{"compound": "Ag2CuSbO4", "space_group": "P2_1/c", "method": "PET-MAD, harmonic, on a structure that the potential relaxed and DFT didn't", "lowest Γ-point optical phonon frequency from a machine-learned potential (negative if imaginary) [1/cm]": 62, "highest Γ-point phonon frequency without LO-TO splitting (machine-learning potential) [1/cm]": 748, "lowest cell-doubling zone-boundary phonon frequency (MLIP, imaginary modes shown as negative) [1/cm]": 31, "frequency of the most unstable phonon mode with a machine-learned interatomic potential (negative, or 0 if all modes are stable) [1/cm]": 0, "maximum phonon frequency (machine-learning potential) [1/cm]": 752, "⟨ωph⟩ (ML potential) [1/cm]": 287}